{"compound": "non-crystalline SiO2 with 4.1 surface OH groups per square nanometer", "system": "reaction O-[C3H9Si]* + MoF6 → O-MoF5* + [C3H9Si]F at a full inhibitor layer of (dimethylamino)trimethylsilane (bound by SiMe3(NMe2) + H* → SiC3H9* + C2H7N; 2.8 per nm²), 10 Pa gas pressure, 1.45 nm² cell", "method": "transition-state theory on r²SCAN+rVV10", "remark": "not checked against measurements; one patch of a glass that a learned potential made; the slab has a lower form; with estimated vibrations", "Arrhenius activation energy of the reaction from the adsorbed state (400 °C) [eV]": 1.72, "log10 of the prefactor of the reaction from the adsorbed state in s⁻¹ (400 °C)": 12.4, "log10 of the rate constant of the reaction from the adsorbed state in s⁻¹ (400 °C)": -0.5, "log10 of the reverse rate constant in s⁻¹ (400 °C)": -0.9, "log10 of the reaction probability per collision (400 °C)": -14.2}
{"compound": "aqueous reaction Si(OH)2NH(SiH2NH)2 (ring cluster model of silicon nitride) + HF2⁻ with Si–N cleavage at Si(OH)2-NH", "system": "3 additional explicit H₂O, etchant at 1 mol L⁻¹, associative reaction path", "method": "B3LYP-D4/C-PCM", "remark": "this method missed its lab check; ωB97M-V's Si-N barriers are far below those from measured etch rates", "Gibbs energy rise at 25 °C (between the two points that set ωB97M-V's barrier) [kJ/mol]": 67.7}
{"compound": "GaN", "system": "V_Ga-H_i pair, charge 0, spin 1, about Cs symmetry, nucleus: Ga with 4 N at 1.93 to 1.95 Å, 1.93 Å from the atom with the most spin, mean of 2 alike, the higher in isotropic coupling's size of 2 such", "method": "hybrid DFT (HSE06)", "quadrupole coupling eQVzz/h of ⁶⁹Ga [MHz]": 11.4, "field-gradient asymmetry η": 0.16, "net spin on the atom (in its Voronoi cell) [electrons]": -0.005, "net s spin on the atom (in its PAW sphere) [electrons]": -0.006, "net p spin on the atom (in its PAW sphere) [electrons]": -0.011, "net d spin on the atom (in its PAW sphere) [electrons]": 0.009}
{"compound": "gas-phase reaction Y(acnac)3 → Y(acnac)2 + acnac", "system": "acnac: 4-methylamino-3-penten-2-onato", "method": "r²SCAN-D4//PBE0-D3(BJ)", "remark": "not checked against measurements; the functionals disagree widely", "bond dissociation enthalpy at 298 K [kJ/mol]": 441.2}
{"compound": "rutile GeO2", "space_group": "P42/mnm", "system": "N on O's site next to a vacancy of O, charge +2, spin 1/2, about C2v symmetry", "method": "r²SCAN on HSE06 geometries", "net spin on all the Ge atoms [electrons]": -0.03, "net spin on all the N atoms [electrons]": 0.87, "net spin on all the O atoms [electrons]": 0.16}
{"compound": "amorphous In-Ga-Zn-O (In:Ga:Zn = 4:2:3)", "system": "O atom (neighbours Ga at 1.94 Å (which has 4 O), In at 2.14 Å (5 O), In at 2.16 Å (6 O), In at 2.25 Å (6 O); 3.78 Å from the defect) at interstitial H (charge -1; as H on metal; nearest metals In at 1.9 Å, Ga at 2.0 Å, Ga at 2.1 Å, Ga at 2.8 Å and Zn at 3.4 Å)", "method": "LAK on r²SCAN geometries", "remark": "such values missed their lab check; a learned potential made the glass; usually not the lowest form at this charge", "quadrupole coupling C_Q of ¹⁷O [MHz]": 3.36, "field-gradient asymmetry η": 0.23}
{"compound": "the reaction CH3CHCH* → CH2CHCH* + H* on Si-terminated hexagonal MoSi2(10-11)", "method": "harmonic transition-state theory on RPBE//rev-vdW-DF2", "log10 of the forward rate constant in s⁻¹ (200 °C)": 1.1, "log10 of the forward rate constant in s⁻¹ (300 °C)": 3.2, "log10 of the forward rate constant in s⁻¹ (400 °C)": 4.6, "log10 of the backward rate constant in s⁻¹ (300 °C, per site at unit coverages)": 4.3}
{"compound": "bcc niobium Σ17(334)[1-10] symmetrical tilt grain boundary", "method": "RPBE", "remark": "not checked against measurements", "work of separation [J/m²]": 3.37}